compound  symmetry  case  method  remark  result
Si on the Ni site at the (111) twin boundary in MnP-type NiSi  -  antisite coverage of 1 atom per 1.14 nm²  RPBE  not checked against measurements; the cut leaves faces that lie above the crystal's plain ones  Rice-Wang change in the work of separation per antisite atom (negative if embrittling) (antisite atom at its most stable site on either fracture surface) -1.56 eV
Ir(CH2CHCH2)(CO)3 + SiH4 → Ir(SiH3)(CO)3 + CH3CHCH2 (silylation, gas phase)  -  -  ωB97M-V//ωB97X-D3(BJ)  not checked against measurements  reaction enthalpy at 298 K -23.8 kJ/mol; Gibbs energy of reaction at 100 °C and 1 bar -45.0 kJ/mol; Gibbs energy of reaction at 200 °C and 1 bar -50.4 kJ/mol; Gibbs energy of reaction at 300 °C and 1 bar -55.7 kJ/mol; Gibbs energy of reaction at 400 °C and 1 bar -60.9 kJ/mol
clean W(110) vs. a-Si3N4 bearing 4.3 NH2/nm² and 4.3 NH/nm²  -  initial uptake of bis(tert-butylimido)bis(dimethylamido)molybdenum after the inhibitor acetic acid (100 Pa; a layer with a one-molecule gap in each cell wherever it stays), precursor partial pressure 10 Pa  transition-state theory on optB88-vdW//r²SCAN+rVV10 (no better than guessing on published processes)  r2SCAN+rVV10 missed its lab check on sticking probabilities; first steps on ideal surfaces, not a film's selectivity; one patch of a glass that a learned potential made; the slab has a lower form; this approach missed its lab check on selectivity; uptake on Si3N4 is rough; uptake on W(110) is rough  log10 of the uptake rate on W(110) over that on Si3N4 (150 °C) -41.5; log10 of the uptake rate on W(110) over that on Si3N4 (250 °C) -33.6; log10 of the uptake rate on W(110) over that on Si3N4 (350 °C) -28.2
reaction of Si(OH)3(OBF(OH)) with HF in water to yield BF2(OH) and Si(OH)4  -  purely implicit solvation in pure water, undissociated molecules at 1 M  ωB97M-V/C-PCM//B3LYP-D4  ωB97M-V favors borates' fluorination far too much, to judge by measurements  Gibbs energy of reaction at 25 °C -11.1 kJ/mol
ZrCuGeAs  P4/nmm  after r2SCAN structural relaxation  LAK + Boltzmann transport with a constant mean free path  the same calculation in r2SCAN missed its lab check; a component's sign depends on the scattering that is assumed; so anisotropic that a polycrystal's value can lie far from the mean  ordinary weak-field Hall coefficient at 295 K (negative if electron-like) (field along a) -16.8 ×10⁻¹⁰ m³/C; ordinary weak-field Hall coefficient at 295 K (negative if electron-like) (field along c) -0.626 ×10⁻¹⁰ m³/C; ordinary weak-field Hall coefficient at 295 K (negative if electron-like) (averaged over directions) -11.4 ×10⁻¹⁰ m³/C
zinc-blende-type AlN alloyed with Ca and Ge at cation fractions of 8.33% and 8.33%, respectively  -  no applied stress, one SQS realization with cell contents Al40Ca4Ge4N48  HSE06 on r²SCAN+rVV10 geometries  not checked against measurements  energy relative to the wurtzite phase 35.6 meV per formula unit
B19 WIr  -  DFT-r2SCAN optimised structure, b_0 < a_0 < c_0  HSE06 + Boltzmann transport with a constant relaxation time  the same calculation in r2SCAN missed its lab check on Hall coefficients for a constant mean free path  ordinary weak-field Hall coefficient at 295 K (negative if electron-like) (field along a) 2.13 ×10⁻¹⁰ m³/C; ordinary weak-field Hall coefficient at 295 K (negative if electron-like) (field along b) 2.64 ×10⁻¹⁰ m³/C; ordinary weak-field Hall coefficient at 295 K (negative if electron-like) (field along c) 1.17 ×10⁻¹⁰ m³/C; ordinary weak-field Hall coefficient at 295 K (negative if electron-like) (averaged over directions) 1.98 ×10⁻¹⁰ m³/C
tetragonal pentamolybdenum trisilicide  -  (111) single crystal, in-plane transport perpendicular to [10-1], fully diffuse surface scattering (p = 0)  r²SCAN + a Boltzmann size-effect model  not checked against measurements; its bulk resistivity comes from a calculation that missed its lab check  thin-film resistivity at 295 K (5 nm thick) 55.3 μΩ cm; thin-film resistivity at 295 K (10 nm thick) 47.7 μΩ cm; thin-film resistivity at 295 K (20 nm thick) 44.0 μΩ cm
non-crystalline Ga-Zn oxide of metal composition Ga:Zn = 1:1  -  Zn atom (neighbours O at 1.88, 1.94 and 1.94 Å; nearest metal Ga at 2.80 Å; 2.35 Å from the defect) at an O vacancy holding one H (charge 0; as H on metal; the missing O was bonded to 1 Ga and 3 Zn; nearest metals Zn at 1.7 Å, Zn at 2.0 Å, Ga at 2.2 Å, Zn at 2.3 Å and Ga at 3.3 Å)  r2SCAN  a learned potential made the glass; this form is never the stable one in HSE06  net s spin on the atom (in its PAW sphere) 0.009 electrons; net p spin on the atom (in its PAW sphere) 0.019 electrons; net d spin on the atom (in its PAW sphere) 0.023 electrons
amorphous SiO2 with 4.1×10¹⁴ OH/cm²  -  reaction O-H* + Hf(NMe2)4 → O-Hf(NMe2)3* + HNMe2 (Hf(NMe2)4 = tetrakis(dimethylamido)hafnium) at a full inhibitor layer of CF3COOH (bound by CF3COOH + OH* → C2O2F3* + H2O; 3.4 per nm²), cell footprint 1.45 nm²  ωB97M-V//r²SCAN+rVV10  not checked against measurements; from a constrained structure, not a true saddle; one patch of a glass that a learned potential made; the slab has a lower form  transition-state energy (relative to the separated reactants) -0.07 eV; activation barrier (from the adsorbed state) 0.61 eV
the gas-phase dissociation GeFCl2 → GeFCl + Cl  -  -  PBE0-D3(BJ)//ωB97X-D3(BJ)  not checked against measurements  bond dissociation energy at 0 K 1.91 eV
Ni5Al3  Cmmm  Al vacancy, site of multiplicity 2 and symmetry mmm, with the a axis shorter than b  r²SCAN + dilute-defect thermodynamics with r²SCAN vibrations  this method missed its lab check on diffusion in compounds  log10 of the equilibrium concentration per lattice site at 400 °C (stoichiometric crystal) -11.9; log10 of the equilibrium concentration per lattice site at 400 °C (0.2 at.% excess Al) -12.6; log10 of the equilibrium concentration per lattice site at 400 °C (0.2 at.% excess Ni) -11.1
Al-for-Mo substitution in a metal-insulator-metal structure (Mo(110) electrodes, amorphous Al2O3, 6.2 excess O per nm²)  -  distance to the outermost electrode plane 1.0 Å, interface 1, neighbours: 6 Mo, 3 O, sheet density 8.9×10¹³ cm⁻²  PBEsol  one site in one model; not checked against measurements  formation energy at the electrode's Fermi level (against fcc Al and bcc Mo) -0.96 eV
MgO  Fm-3m  Zr on Mg's site, charge +2, no free-carrier scattering, 1e20 defects/cm³  HSE06 (partly with r²SCAN force constants) + T-matrix and Boltzmann transport  the same calculation in r2SCAN missed its lab check on dopants that give free carriers; the defect's scattering is probably a little low  mean phonon-defect scattering rate from the force-constant change alone (2 THz) 0.083 ns⁻¹; mean phonon-defect scattering rate from the force-constant change alone (3 THz) 0.65 ns⁻¹; mean phonon-defect scattering rate from the force-constant change alone (4 THz) 2.2 ns⁻¹; mean phonon-defect scattering rate from the force-constant change alone (6 THz) 12 ns⁻¹; mean phonon-defect scattering rate from the force-constant change alone (8 THz) 95 ns⁻¹; mean phonon-defect scattering rate from the force-constant change alone (12 THz) 200 ns⁻¹
pseudomorphic Ni overlayer on bare WC(0001)-W  -  -  PBEsol  the same calculation in r2SCAN+rVV10 missed its lab check on wetting  energy per atom to add monolayer 1 from the unstrained bulk metal (negative if it wets) -0.26 eV; energy per atom to add monolayer 2 from the unstrained bulk metal 0.59 eV; energy per atom to add monolayer 3 from the unstrained bulk metal 0.50 eV; change in surface energy from the first monolayer, against the bulk metal -0.58 J/m²; binding energy per atom of the first monolayer against free atoms (positive if bound) 5.72 eV
beta-gallia  C2/m  gallium vacancy, Ga site with O coordination number 4 and average bond distance 1.84 Å, supercell moment 1 μB for charge -2, 0 μB for charge -3, metastable atomic arrangement for charge -2  HISS  one charge is never the lowest (negative U); the host also self-traps holes; such values missed their lab check  vertical emission energy if radiative (hole capture at charge -3) 1.06 eV; vertical photoionization energy (hole release from charge -2) 4.02 eV